Formula; Space group; System; Theory; Remark; Isotropic ²⁷Al hyperfine coupling a [MHz]; Axial ²⁷Al hyperfine coupling b (A∥ = a + 2b) [MHz]
wurtzite AlN; P63mc; Zr on Al's site next to a vacancy of Al, charge +1, spin 3/2, about Cs symmetry, nucleus: Al with 4 N at 1.87 to 1.88 Å, 1.87 Å from the atom with the most spin, mean of 2 alike; r²SCAN on HSE06 geometries; "the ground state is unsure; the isotropic part lacks core polarization"; -9.90; 0.31